bare Ru(0001) versus α-cristobalite SiO2(101) with 4.9 Si-H per nm², initial uptake of tricarbonyl(trimethylenemethane)ruthenium after the inhibitor aniline (100 Pa; a full layer wherever it stays), precursor partial pressure 10 Pa | transition-state theory on r2SCAN+rVV10 (no better than guessing on published processes) (remark: this method missed its lab check on sticking probabilities; first steps on ideal surfaces, not a film's selectivity; this approach missed its lab check on selectivity; uptake on H-terminated cristobalite may be too high; uptake on Ru(0001) may be too high) | log10 of the uptake rate on Ru(0001) over that on H-terminated cristobalite (150 °C): 21.7 | log10 of the uptake rate on Ru(0001) over that on H-terminated cristobalite (250 °C): 18.1 | log10 of the uptake rate on Ru(0001) over that on H-terminated cristobalite (350 °C): 15.7